alpha-aluminum oxide in R3̄c, gallium at the aluminum position paired with lanthanum at the aluminum position, charge +1, spin 1/2, about C1 symmetry, nucleus: O with 3 Al at 1.87 to 2.00 Å and 1 O at 2.13 Å, with the most spin by DD-PBE0 on HSE06 geometries → a_iso(¹⁷O) -61.5 MHz, uniaxial hyperfine constant b of the oxygen-17 nucleus (A∥ = a + 2b) -101 MHz, nuclear quadrupole coupling constant of ¹⁷O -10.2 MHz, net spin within the atom's Voronoi cell 0.616 electrons
AlN (aluminum nitride), platinum at the aluminum position, charge -1, spin 1, about Cs symmetry, nucleus: N with 3 Al at 1.82 to 1.85 Å and 1 Pt at 2.17 Å, 2.17 Å from the atom with the most spin, mean of 2 alike by r²SCAN on HSE06 geometries (remark: in a test radical the isotropic part was over 25% off the all-electron value) → isotropic part of the nitrogen-14 hyperfine tensor 11.3 MHz, nitrogen-14 anisotropic hyperfine parameter (A∥ − a)/2 4.07 MHz
C in Fd-3m, N on C's site next to Sn on C's site, charge 0, spin 1/2, about Cs symmetry, nucleus: N with 2 C at 1.41 Å and 1 Sn at 1.85 Å, part of the defect, 2.01 Å from the atom with the most spin by HSE06 hybrid DFT → isotropic part of the nitrogen-14 hyperfine tensor 130 MHz, nitrogen-14 anisotropic hyperfine parameter (A∥ − a)/2 10.2 MHz, quadrupolar coupling constant C_Q for nitrogen-14 3.99 MHz, quadrupolar asymmetry parameter η_Q 0.85, net spin within the atom's Voronoi cell 0.194 electrons, PAW-sphere s spin population of the atom 0.041 electrons
Cu (copper) in Fm3̄m, Ir randomly substituted for Cu, defect-to-lattice-site ratio 12.0:100, frozen ions, orientationally averaged by LDA + Kubo-Greenwood on PBEsol geometries → ρ_res 69.0 μΩ-cm, residual resistivity per unit defect concentration 5.7 μΩ cm per % of sites
gaseous GaHFCl, name: chlorofluorohydridogallium by binary-encounter-Bethe (BEB) theory on G0W0 levels//ωB97X-D3(BJ) (remark: not checked against measurements) → total electron ionization cross section at 200 eV 6.33 Å², total electron ionization cross section at 500 eV 4.09 Å², total electron ionization cross section at 1000 eV 2.61 Å²
6L WSe₂ (AbA/BcB/AbA/BcB/AbA/BcB), site order: bottom to top, uppercase = anion by optB86b-vdW (remark: not checked against measurements; sensitive to the choice of valence shells) → interlayer binding energy E_b per interface 24.84 meV Å⁻²
atom of hydrogen bound to the silicon-terminated (111) face of NiSi₂ already covered with 3.5 CH₃ units per square nanometer, supercell area of 1.15 nm² by r²SCAN+rVV10//rev-vdW-DF2 (remark: the same calculation in rev-vdW-DF2 missed its lab check on clean surfaces) → reaction energy of formation from gaseous H₂ -0.34 eV, coverage-induced change in adsorption energy from the clean surface (positive if weaker) 0.07 eV
monoclinic zirconium dioxide, aluminum at the zirconium position paired with carbon at the oxygen position, minimum-energy configuration at every charge state by HSE06 hybrid DFT (remark: not checked against measurements) → ΔV_rel (q = +1, E_F = E_V) -0.5 Å3, relaxation volume of the defect with charge +1, electron chemical potential at the CBM -1.1 Å3, sensitivity of the defect formation energy to biaxial tensile strain in the (001) plane, charge state +1, electron chemical potential at the VBM -83 meV/%, strain sensitivity of the charged-state formation energy at the VBM, q = +1, uniaxial tensile stress along [100], signed per unit tensile strain -79 meV/%